amorphous indium gallium zinc oxide with an atomic ratio of In:Ga:Zn = 1:1:2, O atom (bonded to 1 Ga and 3 Zn; 2.64 Å from the defect) at interstitial H (charge -1; as H on metal; nearest metals Ga at 1.7 Å, In at 1.9 Å, Zn at 2.7 Å, In at 3.1 Å and Zn at 3.2 Å) by LAK on r2SCAN geometries (remark: such values missed their lab check; a learned potential made the glass; usually not the lowest form at this charge) → ¹⁷O NMR quadrupolar coupling parameter C_Q -1.72 MHz
L10 NbIr, structure optimized with r2SCAN by LAK + Boltzmann transport with a constant mean free path (remark: not checked against measurements; the lattice has imaginary phonons at 295 K in one or more functionals) → relative resistivity change in a transverse magnetic field (orbital effect, averaged over three axes, B times mean free path of 100 T nm) 0.41 %, relative resistivity change in a transverse magnetic field (orbital effect, averaged over three axes, B times mean free path of 1000 T nm) 12 %, longitudinal orbital MR (three-axis average, field × mean free path = 100 T nm) 0.15 %, longitudinal orbital MR (three-axis average, field × mean free path = 1000 T nm) 5.7 %
gas-phase reaction AlH2(NEt2) → AlH3 + EtN=CHMe by transition-state theory on r2SCAN-D4//PBE0-D3(BJ) (remark: not checked against measurements; the saddle lies below the separated products) → log10 of the high-pressure-limit rate constant in s⁻¹ at 200 °C -0.3, log10 of the high-pressure-limit rate constant in s⁻¹ at 300 °C 2.3, log10 of the high-pressure-limit rate constant in s⁻¹ at 400 °C 4.0
cubic NiSi2 [Fm-3m, cubic], freestanding 1.24-nm-thick (111)-oriented thin film, 12-atomic-layer slab, Si-terminated on both sides, unrelaxed spacing of 0.78 Å to the subsurface Ni layer, ordered F adlayer of 8 atoms/nm² on the top surface by r2SCAN meta-GGA (remark: this method missed its lab check on elements' work functions) → WF (avg. of top and bottom faces) 5.58 eV
α-Al2O3, nearest-neighbor C_Al–H_i pair, charge -1, spin 1/2, about C1 symmetry, nucleus: O with 3 Al at 1.75 to 1.83 Å, 2.31 Å from the atom with the most spin by r2SCAN on HSE06 geometries (remark: this charge is never the stable one; in a test radical the isotropic part was over 25% off the all-electron value) → ¹⁷O isotropic hyperfine coupling constant -44.2 MHz, anisotropic ¹⁷O hyperfine coupling constant b (A∥ = a + 2b) -11.0 MHz
TiCl4 adsorbed on fluorinated rutile SnO2(110), with 4.7 terminal F and 4.7 bridging F per nm², coverage 0.78 per nm², intact by HSE06-D3//r2SCAN+rVV10 (remark: not checked against measurements; the gap nearly closes, so it's sensitive to the cell and method; depends on the slab's thickness) → binding energy to the surface (negative if bound) -0.55 eV
cubic Mo [Im-3m, cubic], freestanding 1.78-nm-thick (110)-oriented thin film, 8 layers of atoms, upper face decorated with ordered hydrogen adatoms (7.1 nm⁻²), J ∥ [1-1-1], T = 300 K by r2SCAN meta-GGA (remark: not checked against measurements) → ballistic conductance per unit width 27.2 G₀/nm, area-normalized ballistic conductance 1.18 ×10¹⁵ S/m², ballistic G/A as a fraction of the bulk value 0.982, σ/σ_bulk in the constant relaxation time approximation with τ = τ_bulk 0.727, G_bal/G_bal,clean along the same crystal direction 0.911
amorphous SiO2 surface with an OH density of 4.1 nm⁻², tricarbonyl(trimethylenemethane)ruthenium adsorbed on a full inhibitor layer of benzotriazole (bound by benzotriazole + OH* → C6H4N3* + H2O; 2.1 per nm²), less one molecule per cell,, surface cell area 1.45 nm², p = 10 Pa by transition-state theory on HSE06-D3(BJ)//r2SCAN+rVV10 (remark: not checked against measurements; one patch of a glass that a learned potential made; the reference layer relaxed to a lower form; the slab has a lower form; with estimated vibrations) → log10 of the fractional coverage of physisorbed or chemisorbed intact molecules in equilibrium with the gas at 250 °C, not counting reactions -7.0
amorphous InGaZnO4 with 6.9 OH per nm², reaction O-GaEt2* + H2O → O-GaEt(OH)* + C2H6 (co-reactant's ligand exchange; following O-H* + GaEt3 → O-GaEt2* + C2H6; the grafted Ga is bonded to two O of the surface), 1.16 nm² cell by ωB97M-V//r2SCAN+rVV10 (remark: not checked against measurements; one patch of a glass that a learned potential made; other bonds change too) → reactant adsorption energy (negative if bound) -0.83 eV
intermediate in the aqueous cleavage of the Si-O bond of Si(C3H7)(OH)2-OSiH3 (a cluster model of a low-k film or a silane's monolayer) by water, 3 further explicit waters, in pure water, associative path; at this point: adduct by B3LYP-D4/C-PCM → d(Si–O) for the bond to the leaving group 1.781 Å
gas-phase dissociative electron attachment e⁻ + Ta(SiMe3)Cl4 → Ta(SiMe3)Cl3 + Cl⁻ by r2SCAN-D4//ωB97X-D3(BJ) (remark: not checked against measurements) → thermochemical threshold Eth(0 K) 0.45 eV
β-Si3N4 [P6_3/m, hexagonal], nearest-neighbor Al_Si–C_Si pair, charge 0, spin 1/2, about C1 symmetry, nucleus: N with 2 Si at 1.71 Å and 1 Al at 1.84 Å, 2.71 Å from the atom with the most spin by HSE06 hybrid DFT → local p-channel spin population (PAW-sphere projection) 0.089 electrons
clean hexagonal La2O3(0001), surface O atom (bonded to 3 La, and to Hf of the adsorbate; 0.5 Å above the adsorbate-free surface's top heavy atom) beside the adsorbed product of the step HfCl4 → HfCl3* + Cl*, θ = 0.83 nm⁻² by r2SCAN ΔSCF on r2SCAN+rVV10 geometries (remark: its lab check passed, but had no case like this; the substrate's O line converged slowly; the product may have lower forms; a little less sure, as it converged slowly) → O 1s CLS relative to the substrate component 1.04 eV, ΔBE_final(O 1s) vs. substrate peak 0.32 eV
amorphous indium gallium zinc oxide with an atomic ratio of In:Ga:Zn = 2:2:1, Zn atom (bonded to 4 O at 1.89 to 2.22 Å), quenched structure 2, no defects by r2SCAN with semicore states (remark: such values missed their lab check; a learned potential made the glass) → zinc-67 quadrupolar coupling C_Q 24.8 MHz
gas-phase dissociation GeH3(OMe) → GeH2(OMe) + H by CCSD(T)//ωB97X-D3(BJ) (remark: not checked against measurements) → bond strength (BDE, 0 K) 3.56 eV
zinc blende GaN with Nd on 33.3% of the cation sites, stress-free, one quasi-random Ga32Nd16N48 cell by r2SCAN+rVV10 → effective coordination number of Ga 3.9, average bond length of Ga 1.976 Å, effective coordination number of Nd 4.0, average bond length of Nd 2.321 Å, effective coordination number of N 3.3, average bond length of N 2.020 Å
bare Ru(0001) slab, C atom (in C10H9Ru; bonded to H, 2 C and Ru; one of 7 alike) of the adsorbed product of the step RuCp2 → C10H9Ru* + H* (RuCp2 dissociates at a C-H bond of a ring), θ = 0.99 nm⁻² by r2SCAN ΔSCF on r2SCAN+rVV10 geometries (remark: not checked against measurements; the product may have lower forms) → initial-state part of the C 1s shift (relative to C bonded to H, 2 C and Ru in gaseous RuCp2, after adding the adsorbate-free surface's work function) 1.47 eV
substrate-free HfO2 film 8 cation layers thick, cut parallel to the (011) plane of the monoclinic P21/c crystal, 37 Å² surface cell, 1 H2O added to each of the top and bottom faces by r2SCAN+rVV10 (remark: not checked against measurements) → average surface M–O_3c bond length 2.10 Å, avg. Bader charge of surface O (CN = 3) -1.31 e, average bond length d_avg between surface OH and its 1 coordinating cation 1.95 Å, average Bader charge per surface OH with 1 cation neighbor -0.66 e, average metal–OH bond length of surface μ_2-OH 2.19 Å, ⟨q_Bader⟩ of μ_2-OH at the surface -0.68 e
wurtzite AlN, (0001) film at +2% biaxial strain by r2SCAN+rVV10 (remark: the same calculation in HSE06 missed its lab check) → calculated Eg 4.47 eV
the (11-22)[1-100] symmetric tilt grain boundary in hcp Os by RPBE (remark: not checked against measurements) → work of separation of the interface 6.29 J/m^2
T-phase (P42/nmc) ZrO2 (101) film with 8 layers of metal ions and vacuum on both sides, indexing cell: 3.6 × 3.6 × 5.2 Å, surface substitution: O → 2 F, count on each face: 4 per 45 Å² cell by r2SCAN+rVV10 (remark: not checked against measurements; it may have no barrier to the lower form; only metastable) → mean metal–ligand bond distance ⟨d⟩ in metal layer 7 numbered from the termination with the higher vacuum level 2.136 Å, mean metal–ligand bond distance ⟨d⟩ in metal layer 8 numbered from the termination with the higher vacuum level 2.092 Å
adsorbate-free Pt(111), one impact of a neutral 14.3 eV Xe atom, incidence angle 45° from the surface normal, impact parameters 1.37 and 0.74 Å to two top-layer Pt atoms, slab at 0 K, at peak force on the projectile by r2SCAN+rVV10 on r2SCAN geometries (remark: not checked against measurements; one trajectory, not a mean) → potential energy relative to the slab at rest and the projectile at infinity 4.78 eV
antipolar orthorhombic (Pbca) ZrO2 with Ce on 12.5% of the cation sites, stress-free, one quasi-random Zr28Ce4O64 cell by DFT (PBEsol) (remark: not checked against measurements) → calculated Eg (counting any defect levels) 2.13 eV
cubic RhAl [Pm-3m, cubic], freestanding 1.04-nm-thick (100)-oriented thin film, 7 atomic layers thick, Al-terminated top and bottom, current in the [011] direction at 300 K by PBEsol on rescaled r2SCAN geometries (remark: not checked against measurements; the relaxation wasn't fully converged; functionals differ widely on its moments) → ballistic conductance per unit width 10.2 G₀/nm, area-normalized ballistic conductance 0.761 ×10¹⁵ S/m², ballistic G/A as a fraction of the bulk value 1.80, σ/σ_bulk in the constant relaxation time approximation with τ = τ_bulk 1.03, majority-spin fraction of the ballistic conductance 58 %